Calculated properties

orthorhombic Hf0.5Zr0.5O2 between TiN(111) electrodes, Cl on O's site (1.6 Å into the orthorhombic Hf0.5Zr0.5O2 from the electrode's outer plane that the polarization points towards; nearest its centre are Cl at 0.0 Å, Ti at 2.5 Å and Ti at 2.5 Å) in a stack; PBEsol on r2SCAN geometries (remark: atoms' shifts narrowly missed their lab check; one small model of the interface; includes a wider rearrangement of the stack; atoms move off their sites; the stack's own moments are left out); defect-induced initial-state Ti 2p binding-energy shift for one atom 2.5 Å from the defect center (lower-valued of 2 site types at that distance): -0.22 eV; initial-state ΔBE(Ti 2p) due to the defect (single atom, higher ΔBE of 2 site types 2.5 Å from defect center): 0.06 eV; defect-induced initial-state Zr 3d binding-energy shift for one atom 2.5 Å from the defect center (lower-valued of 2 site types at that distance): -0.06 eV; initial-state ΔBE(Zr 3d) due to the defect (single atom, higher ΔBE of 2 site types 2.5 Å from defect center): 0.00 eV; change in initial-state Ti 2p binding energy caused by the defect at one atom 2.6 Å from its centre: 0.09 eV; change in initial-state O 1s binding energy caused by the defect at one atom 2.9 Å from its centre: 0.13 eV